First-principles data

## amorphous InGaZnO4, O atom (neighbours Ga at 1.82 Å (which has 4 O), Zn at 1.95 Å (4 O), Zn at 1.97 Å (4 O); 5.86 Å from the defect) at an O vacancy (charge +1; the missing O was bonded to 2 Ga and 1 Zn; nearest metals Ga at 1.1 Å, Zn at 2.1 Å, Ga at 2.8 Å, Ga at 3.0 Å and Ga at 3.2 Å)
HSE06 on r²SCAN geometries results
remark: not checked against measurements; a learned potential made the glass; this form is never the stable one in HSE06
isotropic ¹⁷O hyperfine coupling: -51.1 MHz
principal ¹⁷O hyperfine value (smallest in size): -43.2 MHz
principal ¹⁷O hyperfine value (middle in size): -43.3 MHz
principal ¹⁷O hyperfine value (largest in size): -66.6 MHz